WMoTe4 (P-6m2), neutral W vacancy, 24-atom cell, from the pure elements
functional: GGA-PBEsol
remark: doubtful: it includes the strain energy of another functional's geometry
formation energy: 2.60 eV

Cu2Ni, (111) film, ~13 Å thick, outermost Cu replaced by Ta
functional: RPBE
calculated Eg: 0.00 eV

TiMo (110) surface (No. 221), slab thickness = 4.4 Å
functional: WC
workfunction: 4.08 eV

Pt2Si3 (No. 194)
functional: optB88-vdW
electronic density of states near the Fermi level (within about 0.2 eV): 0.312 states/eV per atom

half-Heusler CoZrSb (No. 216), neutral antisite Co on the Sb sublattice, 24 atoms/cell
functional: GGA-PBEsol
average nearest-neighbor outward relaxation at the defect site: -0.048 Å
largest host-atom relaxation distance: 0.048 Å

Mg3Cd2Zn3S8 (Cmm2)
functional: r²SCAN
average volume per atom: 22.1 Å3/atom

MoS2, Re atom occupying a Mo lattice site in a sheet, 14.3% Re substitution
functional: GGA-PBEsol
vertical height h between the lowest and highest atoms: 3.122 Å
average distance from the dopant site to its 6 nearest neighbors: 2.372 Å
ΔA_atom/A_atom: 0.174 %

HfSnO3 (No. 148), sheet, 1L
functional: rev-vdW-DF2
mean NN distance: 2.101 Å
vertical height h between the lowest and highest atoms: 4.425 Å
a-axis length: 5.402 Å